crystal; space group; case; functional; remark; result; experiment
BaAg2In2; Cmme, orthorhombic; substitutional Cs on the Ba site (Cs_Ba), 1 in 6; PBEsol; -; density of states within about 0.4 eV of the Fermi level 0.587 states/eV per atom; -
CrIr5; Cmmm, orthorhombic; (010) surface plane, 5.7 Å film; HSE12; -; net moment 0.20 μB/atom; -
YInZnS3; Cmcm; neutral Zn-on-In antisite, 36-atom cell, from the pure elements; r2SCAN; doubtful: the cell's symmetry or starting geometry may have kept it from a lower structure; defect formation energy 1.64 eV; -
MoPd3Se8; R-3, rhombohedral; -; PBEsol; -; density of states within about 0.4 eV of the Fermi level 0.580 states/eV per atom; -
Ta2Si; I4/mcm, tetragonal; -; r²SCAN+D3(BJ); -; density of states within about 0.4 eV of the Fermi level 0.538 states/eV per atom; -
W2Ir3Co3; P-6m2; neutral W vacancy (site 1 of 2), 24-atom cell; PBEsol; -; "mean outward shift of the defect site's first shell of neighbours -0.002 Å; largest shift of a host atom 0.050 Å"; -
wurtz-stannite AgCd2GaS4; -; substitutional Bi on the S site (Bi_S) (site 3 of 3), 1 in 16; PBEsol; doubtful; calculated widest gap near the Fermi level 0.203 eV; undoped AgCd2GaS4 (orthorhombic, Pmn21): optical gap 2.15 eV (300 K)
IrBiSb; P21/c, monoclinic; -; HISS+SOC; -; calculated smallest direct gap 0.793 eV; -